Simulation summary

Calculations on rhombohedral CaFeHfSb2(PO4)6 [R3] with r²SCAN+U yield a formation energy of -2.50 eV per atom. Calculations on the (311) surface of orthorhombic PbTi2O6 [Pbcn] with band alignment in G0W0 (on r²SCAN's bands) (remark: about 0.6 eV less on a face of like energy) yield an ionisation energy by G0W0 of 8.50 eV and an electron affinity by G0W0 at the most stable face of 5.21 eV. Calculations on monoclinic Li2Ni3O2F4 [C2/m] with r²SCAN+U yield a calculated band gap of 3.13 eV. With r2SCAN meta-GGA, we obtain for monoclinic ScTa5O14 [C2] a calculated band gap of 3.30 eV. Calculations on monoclinic PbCu7W8O32 [C2] with HSE06 hybrid DFT yield a density of 7.95 g/cm³ and an energy above competing phases of 42 meV/atom. With r2SCAN meta-GGA, we obtain for Co2Sc2O7 [Fd-3m] a calculated least direct gap of 0.56 eV. With r2SCAN meta-GGA, we obtain for the (110) surface of cubic dinickel phosphide [Fm-3m] (remark: on (110), nearest to Ni) a barrier to splitting gaseous H2O in r2SCAN of 0.44 eV, a barrier to splitting adsorbed H2O in r2SCAN of 0.83 eV, a transition-state energy for splitting H2O in r2SCAN of 0.44 eV and an energy of H2O's fragments side by side in r2SCAN of -0.76 eV. With r2SCAN meta-GGA, we obtain for Ba8Bi3AsSe2 [P1] a formation energy of -1.54 eV per atom. Calculations on triclinic Hg2Mo3IBr7 [P-1] with r²SCAN+rVV10 yield a magnetic moment of 0.00 μB per atom. With r2SCAN meta-GGA, we obtain for rhombohedral RbSmS2 [R-3m] (remark: 4f moments left out) a magnetic moment of 0.00 μB per atom. With r2SCAN meta-GGA, we obtain for Ta2Fe3GaAs [R3m] a magnetic moment of 0.00 μB per atom. With r²SCAN+rVV10, we obtain for hexagonal Ni5Ge2Bi [P6_3/mmc] a bulk modulus of 162 GPa.